DFT results

## wurtzite AlN with As on 8.33% of the anion sites, stress-free, Al48N44As4 cell
LDA results
remark: the same calculation in r2SCAN+rVV10 missed its lab check
electromechanical coupling kt²: 6.0 %

## gas-phase reaction MoO2Cl2 + NH3 → MoO2Cl(NH2) + HCl
ωB97M-V//PBE0-D3(BJ) results
remark: not checked against measurements; the barrier from the reactants' complex may be much higher
activation enthalpy at 298 K (one step, from separated reactants): 70.0 kJ/mol
Gibbs energy of activation at 298 K and 1 bar (one step, from separated reactants): 112 kJ/mol
Gibbs energy of activation at 500 K and 1 bar (one step, from separated reactants): 141 kJ/mol
Gibbs energy of activation at 700 K and 1 bar (one step, from separated reactants): 170 kJ/mol

## a free-standing (100) film of 6 cation layers cut from rutile (P42/mnm) TiO2, 2×2 cell, with 2 × (O added as a peroxide) on each face per 54 Å² cell
LDA on r²SCAN+rVV10 geometries results
remark: not checked against measurements; these methods wrongly put other TiO2 phases below rutile
energy relative to the bulk rutile (P42/mnm) phase and free O2 at 0 K: 295.6 meV per cation

## the gas-phase dissociative ionization e⁻ + HfF(OH)2 → HfF(OH) + OH⁺ + 2 e⁻
CCSD(T)//ωB97X-D3(BJ) results
remark: not checked against measurements
thermochemical threshold energy at 0 K: 18.28 eV